Ta + Pb system (two neutral atoms in free space), lowest-energy spin-unrestricted solution found / scalar-relativistic MP2 (remark: unlike r2SCAN's) / net number of unpaired spins (2.4 Å apart) 5
Os + Hg system (two neutral atoms in free space), lowest-energy spin-unrestricted solution found / scalar-relativistic MP2 (remark: unlike r2SCAN's) / net number of unpaired spins (1.6 Å apart) 0.00